Simulation summary

Q: What does DFT (r2SCAN) give for yavapaiite-type BaO$_8$P$_2$Zr?
A: The O 2p electron count per atom (filled states) is 5.0 and the DOS-weighted average of E − E$_{VBM}$ over occupied O 2p states is -2.48 eV.

Q: What does DFT (r2SCAN) give for tetragonal AgGa$_3$Y$_4$ (space group P4/mmm, #123)?
A: The Ga 4p electron count per atom (filled states) is 2.3 and the barycentre of the filled part of the Ga 4p band referenced to the Fermi energy is -1.98 eV.

Task: estimate the DFT (r2SCAN) result for tetragonal Bi$_2$Pd$_4$Sb$_2$Zr$_3$ (space group I$\bar{4}$2m, #121).
Answer: Bi 6p electron count per atom (filled states) 3.6, DOS-weighted average of E − E$_{VBM}$ over occupied Bi 6p states -2.61 eV, Sb 5s electron count per atom (filled states) 1.6, DOS-weighted average of E − E$_{VBM}$ over occupied Sb 5s states -9.92 eV, Sb 5p electron count per atom (filled states) 3.6 and DOS-weighted average of E − E$_{VBM}$ over occupied Sb 5p states -3.22 eV

Q: What does DFT (r2SCAN) give for monoclinic hemisodium phosphate (Na(H$_3$PO$_4$)(H$_2$PO$_4$)) (space group P2$_1$/c, #14)?
A: The H 1s electron count per atom (filled states) is 0.4, the DOS-weighted average of E − E$_{VBM}$ over occupied H 1s states is -7.22 eV, the P 3p electron count per atom (filled states) is 1.1, the DOS-weighted average of E − E$_{VBM}$ over occupied P 3p states is -5.07 eV, the O 2p electron count per atom (filled states) is 5.0 and the DOS-weighted average of E − E$_{VBM}$ over occupied O 2p states is -2.73 eV.

Q: What does DFT (r2SCAN) give for CaY2Mg5 (space group I4/mmm)?
A: The Y 4d electron count per atom (filled states) is 2.6 and the barycentre of the filled part of the Y 4d band referenced to the Fermi energy is -1.08 eV.

Task: estimate the r2SCAN+rVV10 result for monoclinic C$_{12}$H$_8$CuI$_2$N$_2$O$_4$ (space group P2$_1$/c, #14).
Answer: C 2p electron count per atom (filled states) 2.5, DOS-weighted average of E − E$_{VBM}$ over occupied C 2p states -5.42 eV, O 2p electron count per atom (filled states) 4.7, DOS-weighted average of E − E$_{VBM}$ over occupied O 2p states -3.78 eV, I 5p electron count per atom (filled states) 5.0 and DOS-weighted average of E − E$_{VBM}$ over occupied I 5p states -1.70 eV

Task: estimate the DFT (r2SCAN) result for tetragonal B$_2$GaIr$_5$Ti$_2$ (space group P4/mbm, #127).
Answer: Ti 3d electron count per atom (filled states) 2.7, barycentre of the filled part of the Ti 3d band referenced to the Fermi energy -3.03 eV, Ir 5d electron count per atom (filled states) 7.9, barycentre of the filled part of the Ir 5d band referenced to the Fermi energy -4.22 eV, Ga 4s electron count per atom (filled states) 1.1 and barycentre of the filled part of the Ga 4s band referenced to the Fermi energy -8.66 eV

Task: estimate the DFT (r2SCAN) result for Co2VAl (space group Fm-3m).
Answer: Co 3d electron count per atom (filled states) 7.9, barycentre of the filled part of the Co 3d band referenced to the Fermi energy -2.32 eV, V 3d electron count per atom (filled states) 3.9, barycentre of the filled part of the V 3d band referenced to the Fermi energy -2.46 eV, Al 3p electron count per atom (filled states) 2.7 and barycentre of the filled part of the Al 3p band referenced to the Fermi energy -3.64 eV

Q: What does DFT (r2SCAN) give for monoclinic BiC$_2$NaO$_6$ (space group C2/c, #15)?
A: The Bi 6s electron count per atom (filled states) is 1.9, the DOS-weighted average of E − E$_{VBM}$ over occupied Bi 6s states is -8.30 eV, the Bi 6p electron count per atom (filled states) is 1.3, the DOS-weighted average of E − E$_{VBM}$ over occupied Bi 6p states is -4.44 eV, the C 2p electron count per atom (filled states) is 1.4 and the DOS-weighted average of E − E$_{VBM}$ over occupied C 2p states is -6.00 eV.

Task: estimate the DFT (r2SCAN) result for trigonal Ag$_7$Au$_3$Zn (space group P3m1, #156).
Answer: Ag 4d electron count per atom (filled states) 9.9, barycentre of the filled part of the Ag 4d band referenced to the Fermi energy -4.84 eV, Au 5d electron count per atom (filled states) 9.8, barycentre of the filled part of the Au 5d band referenced to the Fermi energy -4.37 eV, Zn 3d electron count per atom (filled states) 10 and barycentre of the filled part of the Zn 3d band referenced to the Fermi energy -7.71 eV

Q: What does DFT (r2SCAN) give for tetragonal N$_5$UZr$_4$ (space group I4/m, #87)?
A: The U 6d electron count per atom (filled states) is 2.1, the barycentre of the filled part of the U 6d band referenced to the Fermi energy is -4.90 eV, the U 5f electron count per atom (filled states) is 2.9, the barycentre of the filled part of the U 5f band referenced to the Fermi energy is -1.64 eV, the Zr 4d electron count per atom (filled states) is 2.5 and the barycentre of the filled part of the Zr 4d band referenced to the Fermi energy is -3.71 eV.

Q: What does r2SCAN+rVV10 give for monoclinic AlPdTe$_4$ (space group C2/m, #12)?
A: The Pd 4d electron count per atom (filled states) is 9.1, the barycentre of the filled part of the Pd 4d band referenced to the Fermi energy is -3.72 eV, the Al 3p electron count per atom (filled states) is 2.0, the Te 5s electron count per atom (filled states) is 1.8, the barycentre of the filled part of the Te 5s band referenced to the Fermi energy is -11.23 eV and the Te 5p electron count per atom (filled states) is 4.2.

Q: What does DFT (r2SCAN) give for cubic AlCrMnW (space group F$\bar{4}$3m, #216)?
A: The Al 3p electron count per atom (filled states) is 2.5 and the barycentre of the filled part of the Al 3p band referenced to the Fermi energy is -3.77 eV.

Task: estimate the DFT (r2SCAN) result for AgH2As3O9 (space group P-1).
Answer: As 4p electron count per atom (filled states) 1.2, DOS-weighted average of E − E$_{VBM}$ over occupied As 4p states -6.92 eV, O 2p electron count per atom (filled states) 4.8 and DOS-weighted average of E − E$_{VBM}$ over occupied O 2p states -4.37 eV

Q: What does r2SCAN+rVV10 give for monoclinic Cl$_6$Cs$_3$La (space group C2/c, #15)?
A: The Cs 5p electron count per atom (filled states) is 6.0, the DOS-weighted average of E − E$_{VBM}$ over occupied Cs 5p states is -5.88 eV, the La 5d electron count per atom (filled states) is 1.6, the La 4f electron count per atom (filled states) is 0.2, the DOS-weighted average of E − E$_{VBM}$ over occupied La 4f states is -0.54 eV and the Cl 3p electron count per atom (filled states) is 5.6.

Q: What does r2SCAN+rVV10 give for C16H19NO4 (space group P21)?
A: The C 2p electron count per atom (filled states) is 2.8, the DOS-weighted average of E − E$_{VBM}$ over occupied C 2p states is -5.21 eV, the H 1s electron count per atom (filled states) is 0.6, the DOS-weighted average of E − E$_{VBM}$ over occupied H 1s states is -5.40 eV, the O 2p electron count per atom (filled states) is 4.3 and the DOS-weighted average of E − E$_{VBM}$ over occupied O 2p states is -4.94 eV.